Computed values

MgZr₂Pt₉ intermetallic (space group P4/mmm, no. 123), -1% equibiaxial strain in (110) by HSE06 => calculated band gap 0.0 eV
scandium bismuth selenide (ScBiSe₃) (space group P2₁/m, no. 11) by HSE06 => volume 29 Å³/atom
cubic magnesium silicide, under uniaxial strain of +0.8% in the [111] direction by optB88-vdW => lowest optical phonon at the zone centre (negative if imaginary) 253.8 cm⁻¹
Al5P2As3 (space group I-4m2), at 4 GPa by r2SCAN => onset of strong absorption (10 per μm) 3.808 eV, reflectance at 589 nm 25.65 %, refractive index at 589 nm 3.052, extinction coefficient at 589 nm 0.001, refractive index at 193 nm 1.612, extinction coefficient at 193 nm 3.079
CsAlAsH (space group P3m1), +0.8% biaxial strain in the (0001) plane by DD-r²SCANH => calculated smallest direct gap 3.089 eV
barium aluminum oxide (Ba₃Al₂O₆) (space group I4/mmm, no. 139) by r2SCAN => density 5.744 g/cm³, mean distance to the nearest neighbour 2.112 Å, lattice constant a 3.862 Å, lattice constant c 21.78 Å, mean distance from the Al site to its 5 nearest neighbours 1.932 Å
aluminum lead zirconium oxide (Al₂PbZrO₆) (space group R3, no. 146), ordering with R3 symmetry, 54% of pairs unlike by MGGAC => calculated band gap 3.3 eV
Cd3 Mg3 Se2 Te4 (space group P3m1, no. 156) by r2SCAN => hole mass (harmonic mean over directions) 0.365 m_e, shear modulus (Hill average) 14.54 GPa, Young's modulus (Hill average) 39.09 GPa, elastic constant C11 62.64 GPa, elastic constant C12 34.04 GPa